Calculated properties

## SiO2 layer on Si0.75Ge0.25(110) strained to match silicon in-plane, Si dangling bond (backed by three Si, a centre of the Pb family) near the interface, 0.7 Å into the Si0.75Ge0.25 from interface 2, total charge 0, reaction: Si-H + HF → Si-F + H2
HISS + transition-state theory with a kT/h prefactor results
remark: one path at one site in one model; an end point may not be fully relaxed; the path dips below its start; not checked against measurements
log10 of the zero-point-corrected forward rate per second (at 125 °C): -5.2
log10 of the zero-point-corrected forward rate per second (at 400 °C): 2.4